diamond cubic Si (space group Fd-3m), Sn on Si's site next to interstitial N, charge +1, Cs symmetry, local vibrational mode: the 3rd highest of 3, mostly of atoms other than the defect's N
functional: DFT-r2SCAN
remark: the structure may be metastable in r2SCAN
harmonic vibrational wavenumber: 539 cm-1
harmonic vibrational frequency (64-site supercell, single k-point): 546 cm-1
harmonic LVM frequency (defect nitrogen as ¹⁵N instead of ¹⁴N): 539 cm-1

alpha-Al$_2$O$_3$ (space group R$\bar{3}$c), substitutional carbon impurity at the aluminum site adjacent to a substitutional fluorine impurity at the oxygen site (C$_{\mathrm{Al}}$–F$_{\mathrm{O}}$), defect charge +2, C1 point symmetry
functional: DFT-r2SCAN
⟨d(C–O)⟩ over 3 O neighbors of the defect C: 1.299 Å
⟨d(F–Al)⟩ over 2 Al neighbors of the defect F: 1.862 Å
total spin magnetic moment: 0 Bohr magnetons

gaseous Me2C=CH2⁺, doublet, cation of: isobutene
functional: ωB97X-D3(BJ)
zero point energy (ZPE): 2.873 eV

gaseous Mo(O)HCl, name: chlorohydridooxomolybdenum
functional: r²SCAN-D4//ωB97X-D3(BJ)
remark: not checked against measurements
vertical IP: 9.56 eV
adiabatic ionization potential with rearrangement of the cation: 8.53 eV
vertical first electron affinity: 1.45 eV
adiabatic electron affinity (AEA): 1.54 eV
vertical electron detachment energy of the anion: 1.57 eV

free-standing ZrO$_2$ slab (parent phase: monoclinic P21/c, orientation: ($\bar{1}$01), cation layers: 8), 3 NH$_3$ adsorbed on each surface per 35 Å² cell
functional: LDA on r²SCAN+rVV10 geometries
remark: not checked against measurements; some molecules are loosely bound and turn easily; sensitive to the arrangement of H
unsigned vacuum potential jump ΔV$_{vac}$ between opposite faces: 0.40 eV

bare Cu(111), inhibitor layer of octylphosphonic acid (bound by OctPO3H2 → PC8H18O3* + ½ H2), 1.48 nm² cell
functional: rev-vdW-DF2//r²SCAN+rVV10
remark: r2SCAN+rVV10 missed its lab check on layers' densities and losses
reaction energy per molecule for raising the grafting density from 0 to 0.7 nm⁻²: -1.31 eV
reaction energy per molecule for raising the grafting density from 0.7 to 1.3 nm⁻²: -2.10 eV
reaction energy per molecule for raising the grafting density from 1.3 to 2 nm⁻²: -1.39 eV
reaction energy per molecule for raising the grafting density from 2 to 2.7 nm⁻²: -1.48 eV
reaction energy per molecule for raising the grafting density from 2.7 to 3.4 nm⁻²: -1.86 eV
reaction energy per molecule for raising the grafting density from 3.4 to 4 nm⁻²: -2.37 eV

tetragonal (P42/nmc) Hf0.5Zr0.5O2 with Ge on 6.25% of the cation sites, clamped to the polar phase's (111) plane at 0% biaxial strain, in its own lowest orientation, one quasi-random Hf15Zr15Ge2O64 cell
functional: DFT-PBEsol
remark: not checked against measurements
smallest pseudocubic lattice constant: 5.038 Å
length of the middle pseudocubic axis: 5.058 Å
longest cell edge in the pseudocubic setting: 5.192 Å

one added water molecule (whole or as two hydroxyls) in amorphous In-Ga-Zn oxide (In:Ga:Zn = 1:2:1), at a site beside a void where it rests at charge 0 as two hydroxyls, with O bonded to Ga at 1.94 Å, Zn at 2.23 Å, In at 2.29 Å, and O bonded to Ga at 2.10 Å, Ga at 2.13 Å, Zn at 2.44 Å
functional: DFT-r2SCAN
remark: a learned potential made the glass; not checked against measurements, and a related check on crystals missed; one site in one model
energy difference ΔE (two hydroxyls minus intact molecule): -0.10 eV

hexagonal TiB$_2$ (space group P6/mmm), Co in solid solution, chemical potentials bounded by the elemental phases or spontaneous vacancy formation, competing compounds not considered
functional: DFT-r2SCAN
remark: not checked against measurements; may not be converged with the cell's size; this route is in doubt
equilibrium activation energy for diffusion by the interstitial mechanism, relative to its most stable site (Ti-rich limit): 5.20 eV
equilibrium activation energy for diffusion by the interstitial mechanism, relative to its most stable site (B-rich limit): 6.40 eV

otherwise clean Si(001)-2×1 with rebonded SB steps, reaction H* + H* → H2(g) (recombinative desorption) at the two atoms of the upper terrace's last dimer (Si-H and Ge-H), 4.73 nm² cell
functional: r²SCAN+rVV10
remark: not checked against measurements; a structure isn't fully relaxed; includes a rearrangement after desorption; other bonds change too; the steps were kept buckled, though a level form with spins is lower in some methods
desorption energy of the gaseous product: -0.15 eV

amorphous InGaZnO4 of low density (4.75 g/cm³), In atom (neighbours O at 2.01, 2.05, 2.06 and 2.06 Å; nearest metal Ga at 3.16 Å; 3.16 Å from the defect) at an O vacancy (charge +1; the missing O was bonded to 1 In and 1 Ga; nearest metals Ga at 1.9 Å, In at 1.9 Å, In at 3.2 Å, Zn at 3.5 Å and Zn at 3.9 Å)
functional: HSE06 on r²SCAN geometries
remark: a learned potential made the glass; this form is never the stable one in HSE06
spin-up minus spin-down s-electron count in the atomic PAW sphere: -0.001 electrons
p-projected spin density integrated over the atomic PAW sphere: -0.001 electrons
d component of the site-projected spin magnetisation (PAW sphere): 0.000 electrons

the reaction CCCCC* → CCC* + C2* on Al/Sc-terminated Al3Sc(111)
functional: optB88-vdW//rev-vdW-DF2
remark: not checked against measurements; the surface itself rearranges
reaction energy at infinite separation of the adsorbed species: -0.36 eV

a single Ru adatom on one layer of pseudomorphic Ti on Ta(110)
functional: RPBE
remark: not checked against measurements; the added element's arrangement is assumed
E$_d$ (hopping, easiest direction): 0.309 eV

Al in place of one Ti atom 3.1 Å below the Si/Ti-terminated TiSi(210) surface, axes b < c < a
functional: rev-vdW-DF2
z(Al) − z(top atoms of clean surface): -2.80 Å
Al offset from the lattice site: 0.36 Å
d$_{min}$(Al–Si): 2.57 Å
d$_{min}$(Al–Ti): 2.77 Å
Bader charge of the aluminum atom: 1.42 e
maximum displacement of the host atoms: 0.24 Å

non-crystalline In–Ga–Zn oxide with [In]:[Ga]:[Zn] = 1:3:2, O atom (bonded to 2 In and 1 Zn; 2.85 Å from the defect) at an O vacancy holding two H (charge +2; as one H on metal and a hydroxyl; the missing O was bonded to 2 Ga and 1 Zn; nearest metals Ga at 1.9 Å, Ga at 2.0 Å, Zn at 2.9 Å, Ga at 3.3 Å and Ga at 3.3 Å)
functional: DFT-r2SCAN
remark: such values missed their lab check; a learned potential made the glass
¹⁷O QCC (C_Q): 6.28 MHz
EFG asymmetry parameter η: 0.16

gas-phase ion-pair formation e⁻ + C6H5F → C6H4F⁺ (SMILES Fc1[c]cccc1) + H⁻ + e⁻, parent molecule: fluorobenzene
functional: CCSD(T)//ωB97X-D3(BJ)
remark: not checked against measurements
thermodynamic threshold energy at 0 K: 13.20 eV

amorphous HfO2 with 6.7 OH per nm², reaction [C4H9S]* + HfCp2Me2 → Me* + [C4H9S]Hf(C5H5)2Me (HfCp2Me2 = bis(cyclopentadienyl)dimethylhafnium) at a full inhibitor layer of butanethiol (bound by BuSH + OH* → C4H9S* + H2O; 3.3 per nm²), less one molecule per cell,, 1.19 nm² cell
functional: r²SCAN+rVV10
remark: an unconfirmed saddle; one patch of a glass that a learned potential made
net Bader charge of the reacting S atom at the TS: -0.68 e
net Bader charge of the reacting C atom at the TS: -0.56 e

α-SnO, silver in an interstitial position (Ag$_{\mathrm{i}}$)
functional: DFT-HSE06
distance between Ag and its nearest neighbor Sn in the +1 charge state: 2.55 Å

layered hexagonal (held flat) Ga0.75Sc0.25N with Al on 8.33% of the cation sites, stress-free, one quasi-random Ga32Sc12Al4N48 cell
functional: r²SCAN+rVV10
effective coordination number of N: 4.1
mean bond distance of N to its bonded neighbours: 2.014 Å

amorphous In-Zn oxide (In:Zn = 1:1), O atom (bonded to 2 In and 1 Zn; 2.40 Å from the defect) at interstitial H (charge -1; as H on metal; nearest metals In at 2.0 Å, In at 2.0 Å, Zn at 2.8 Å, In at 2.9 Å and In at 3.8 Å)
functional: DFT-r2SCAN
remark: not checked against measurements; a learned potential made the glass; usually not the lowest form at this charge; without the cell's charged background, about 0.2 eV higher per unit of positive charge; with the core hole its sign may differ
ΔE$_B$(O 1s, initial state) with respect to the pristine-film O average: -0.17 eV
initial-state O 1s core-level binding energy shift relative to the same atom in the defect-free structure: -0.03 eV

non-crystalline In–Ga–Zn oxide with [In]:[Ga]:[Zn] = 4:1:1, 48 In atoms, pristine, quenched model 2
functional: LAK on r²SCAN geometries
remark: such values missed their lab check, which had only other elements; a learned potential made the glass
mean absolute C_Q(¹¹⁵In) (all sites): 193 MHz
⟨abs(C_Q)⟩ of ¹¹⁵In over the 24 sites with 5 In–O bonds each: 198 MHz
⟨abs(C_Q)⟩ of ¹¹⁵In over the 23 sites with 6 In–O bonds each: 190 MHz

MoCl$_4$ on Mo(111)
functional: r²SCAN+rVV10//rev-vdW-DF2
remark: the same calculation in rev-vdW-DF2 missed its lab check; some starts fell apart, so it may be short-lived
adsorption energy (negative values indicate binding): -5.83 eV
formation energy E$_f$ with respect to solid molybdenum and gaseous HCl and H$_2$: -6.66 eV

the aqueous equilibrium [CrO2(OH)2] + H4SiO4 ⇌ [CrO2(H3SiO4)(OH)] + H2O, ligand, in any protonation state: silicate
functional: DLPNO-CCSD(T)/CBS//B3LYP-D4 plus ωB97M-V/SMD solvation with no outer waters
remark: not checked against measurements, and ωB97M-V/SMD's mean absolute error on binding constants is 8.1 log units; a large T1 diagnostic
log K at 25 °C: -0.3

reaction H2* + Br* → HBr* + H* on Si-terminated hexagonal MoSi2(10-11)
functional: harmonic transition-state theory on r²SCAN+rVV10//rev-vdW-DF2
remark: the same calculation in rev-vdW-DF2 missed its lab check on barriers; DFT didn't follow the whole path
base-10 logarithm of the per-site reverse rate constant in s⁻¹ at 300 °C and unit coverages: 8.5